tetragonal AuBaIn3 (I4mm, tetragonal), biaxial ε_∥ = -1%, (110) plane / optPBE-vdW / mean atomic volume: 28.8 Å³ per atom
In2Al3P5 (I-4m2), at 1 GPa / DFT-LDA / mean atomic volume: 21.6 Å³ per atom
monoclinic BaO6Sr2Zn3 (C2, monoclinic), external pressure of 1.5 GPa / DFT (PBEsol) (remark: without LO-TO splitting) / highest optical phonon frequency at Γ: 635 cm⁻¹
Sr2SeH2 (I4/mmm) / AM05 (remark: without LO-TO splitting) / highest optical phonon frequency at Γ: 915 cm⁻¹
trigonal Cd3HgSe6Zn2 (P3m1, trigonal), lattice fixed to that of Cd3HgZn2S6 / r2SCAN meta-GGA / theoretical E_gap: 0.98 eV
Ca3Sr3As4P2 (P-62m) / r2SCAN meta-GGA (remark: without LO-TO splitting) / highest optical phonon frequency at Γ: 441 cm⁻¹
tetragonal silicon disulfide (P42/nmc, tetragonal) / DFT-LDA / frequency of the highest optical mode at Γ in the computed cell: 641.4 cm⁻¹
orthorhombic CdHgSeTe (I212121, orthorhombic) / r2SCAN meta-GGA / bulk modulus: 45 GPa
tetragonal silica (I-42d, tetragonal), ε = +3% along [110], all other strain components zero / r2SCAN meta-GGA / mean nearest-neighbor separation: 1.613 Å / minimum distance from Si to its nearest neighbors: 1.613 Å / distance from Si to its farthest first-shell neighbor: 1.613 Å
monoclinic Ga2In2SSe3 (Pm, monoclinic) / DFT (PBEsol) / formation energy from the elements: -0.42 eV per atom
tetragonal zinc thioaluminate (P-42m, tetragonal), lattice fixed to that of ZnAl2Se4 / HSE06+BSE / refractive index at 589 nm including excitonic effects: 2.442
tetragonal Ge7Si (P-4m2, tetragonal), under uniaxial strain of -3% in the [110] direction / Tersoff (force field) / strain energy E_s: 7.196 meV per atom / uniaxial stress σ (positive in tension): -3.381 GPa
rhombohedral La2Si2Te (R-3m, rhombohedral) / HSE06 hybrid DFT / mean atomic volume: 26.2 Å³ per atom
tetragonal Br4I2K2LiSc (I4/m, tetragonal), biaxial ε_∥ = -0.75%, (110) plane / r2SCAN meta-GGA / wavenumber of the lowest-lying optical phonon at the Brillouin zone centre (negative if imaginary): 14.27 cm⁻¹ / average electronic part of the relative permittivity: 3.488 / mean long-wavelength refractive index: 1.868
rhombohedral strontium monosilicide (R-3m, rhombohedral), lattice fixed to that of SrAl / optB88-vdW / D(E) averaged from about 0.2 eV below to about 0.2 eV above E_F: 0.672 states/eV per atom / average v_F: 5.043 10⁵ m/s
cubic AlAuZr (F-43m, cubic) / r2SCAN meta-GGA / bulk modulus: 128 GPa
AgGeP2 (I-42d) / DFT (PBEsol) / formation energy from the elements: 0.10 eV per atom
NbTa2C2 (R-3m) / r2SCAN meta-GGA / density: 12.42 g/cm³ / mean nearest-neighbor separation: 2.184 Å / unit-cell parameter a: 3.146 Å / c: 22.41 Å / mean Ta-site bond distance (CN = 3): 2.165 Å
triclinic AlCdInSe3Te (P1, triclinic), under uniaxial strain of +1.2% in the [100] direction / HISS / theoretical min. direct gap: 2.469 eV
hexagonal AsKZn (P63/mmc, hexagonal) / DFT (PBEsol) / formation energy from the elements: -0.44 eV per atom
tetragonal GaNiPd2 (P4/mmm, tetragonal) / DFT (PBEsol) / wavenumber of the lowest-lying optical phonon at the Brillouin zone centre (negative if imaginary): 107.6 cm⁻¹
monoclinic AlPS2Se2 (C2, monoclinic) / TM (remark: doubtful) / harmonic mean of the directional hole effective masses: 0.804 m0
orthorhombic IPZn (Cmcm, orthorhombic) / rVV10 / mean atomic volume: 27.6 Å³ per atom
rhombohedral Co2Ni2Ru (R-3m, rhombohedral), biaxial ε_∥ = -0.8%, (0001) plane / r2SCAN meta-GGA (remark: without LO-TO splitting) / highest optical phonon frequency at Γ: 285 cm⁻¹
tetragonal CrRh2Sn (I4/mmm, tetragonal), under uniaxial strain of -1% in the [110] direction / r2SCAN meta-GGA / unit-cell parameter a: 4.085 Å / c: 7.223 Å / density: 10.38 g/cm³ / mean nearest-neighbor separation: 2.726 Å / minimum distance from Rh to its nearest neighbors: 2.726 Å / distance from Rh to its farthest first-shell neighbor: 2.902 Å [measured: unstrained CrRh2Sn (tetragonally distorted Heusler, I4/mmm): a = 4.093, c = 7.291 Å]
2H-tantalum disulfide (P63/mmc, hexagonal), under uniaxial strain of -1.5% in the [1-100] direction / DFT-LDA / D(E) averaged from about 0.2 eV below to about 0.2 eV above E_F: 0.775 states/eV per atom
tetragonal Au5Cr2Rh (I4/mmm, tetragonal) / r2SCAN meta-GGA / mean atomic volume: 16.3 Å³ per atom
tetragonal BaO2 (I4/mmm) / DD-r2SCANH / theoretical min. direct gap: 5.151 eV
WMo3C4 (Pmm2) / DFT (PBEsol) (remark: without LO-TO splitting) / highest optical phonon frequency at Γ: 688 cm⁻¹
GaAl2PAs2 (P3m1), +2.4% biaxial strain in the (0001) plane, other dimensions held / ωB97X / theoretical min. direct gap: 6.246 eV / strain energy E_s: 15.02 meV per atom / average in-plane stress (tensile positive): 4.761 GPa
Ge5Sn3 (P-4m2) / HSE06 hybrid DFT / theoretical E_gap: 0.00 eV
rhombohedral Mg2Ni3Si (R-3m, rhombohedral) / DFT (PBEsol) / wavenumber of the lowest-lying optical phonon at the Brillouin zone centre (negative if imaginary): 129.1 cm⁻¹